Calculated properties

rubidium gold sulfide (RbAu3S2) [P-3m1], in the unit cell of RbAu3Se2 | HSE06 hybrid DFT (remark: doubtful: two programs disagree under PBEsol) | avg. NN distance at the S site (3 neighbors) 2.326 Å
P2S4TiZr3 [Pm] | r²SCAN+D3(BJ) | avg. NN distance at the S site (3 neighbors) 2.529 Å
PdGeS4 [P2/m] | r²SCAN+rVV10 | avg. NN distance at the S site (3 neighbors) 2.390 Å
zirconium tin platinum sulfide (ZrSnPtS6) [Cm] | r²SCAN+D3(BJ) | avg. NN distance at the S site (3 neighbors) 2.514 Å
potassium rubidium scandium sulfide (K2RbSc3S6) [Cm] | r2SCAN meta-GGA | avg. NN distance at the S site (3 neighbors) 2.617 Å
hafnium tungsten molybdenum sulfide (HfWMo2S8) [C2] | r²SCAN+rVV10 | avg. NN distance at the S site (3 neighbors) 2.439 Å
ordered Al0.5Ga0.5S [Cm] | r²SCAN+D3(BJ) | avg. NN distance at the S site (3 neighbors) 2.330 Å
CsKLi2S4Zr [P2] | r2SCAN meta-GGA | avg. NN distance at the S site (3 neighbors) 2.489 Å
ordered Hf0.75Ti0.25S2 [C2/m] | r2SCAN meta-GGA | avg. NN distance at the S site (3 neighbors) 2.510 Å